DFT results

- polar orthorhombic Hf0.5Zr0.5O2 (space group Pca2_1) with 6.25% of the cations replaced by Lu and 6.25% by Ta, 0 GPa, Hf14Zr14Lu2Ta2O64 quasirandom supercell, single configuration: r²SCAN+rVV10 effective coordination of Ta atoms 6.6, average bond length of Ta 2.046 Å, effective coordination of O atoms 3.4, average bond length of O 2.134 Å
- Ta- and N-doped o-ZrO2 (Pca2₁), Ta on 6.25% of cation sites and N on 3.12% of anion sites, 0 GPa, Zr30Ta2O62N2 quasirandom supercell, single configuration: r²SCAN+rVV10 effective coordination of Ta atoms 6.4, average bond length of Ta 2.057 Å, effective coordination of Zr atoms 6.7, average bond length of Zr 2.147 Å, effective coordination of O atoms 3.4, average bond length of O 2.140 Å
- polar orthorhombic Hf0.5Zr0.5O2 (space group Pca2_1) with 3.12% of the cations replaced by Gd and 3.12% by Ta, 0 GPa, Hf15Zr15GdTaO64 quasirandom supercell, single configuration: r²SCAN+rVV10 effective coordination of Ta atoms 6.6, average bond length of Ta 2.046 Å, effective coordination of O atoms 3.4, average bond length of O 2.137 Å
- polar orthorhombic Hf0.5Zr0.5O2 (space group Pca2_1) with 6.25% of the cations replaced by Sc and 6.25% by Ta, 0 GPa, Hf14Zr14Sc2Ta2O64 quasirandom supercell, single configuration: r²SCAN+rVV10 effective coordination of Ta atoms 6.6, average bond length of Ta 2.045 Å, effective coordination of O atoms 3.4, average bond length of O 2.129 Å